Calculations on Nb6GaGe in Pm-3 with LDA (remark: doubtful: it includes the strain energy of another functional's geometry) yield a ΔE_mix vs. Pm-3n Nb3Ge and Pm-3n Nb3Ga of -0.729 meV/atom.